DFT results

Q: What does rev-vdW-DF2 give for the band of the Si-O stretch of OH bonded to Si (mixed with the motion of the slab's own bonds; the lower in wavenumber of 2 such; one mode per cell) at the reacting site before the step O-H* + O-HfI3* → (O)2HfI2* + HI (earlier: HfI4 binds at O-H and loses I as HI) on amorphous SiO$_{2}$ with 4.1 OH/nm² (slab model with a cell area of 1.5 nm²) (remark: such values missed their lab check in r2SCAN+rVV10; one small patch, and a learned potential made the glass)?
A: The harm. freq. is 956 1/cm.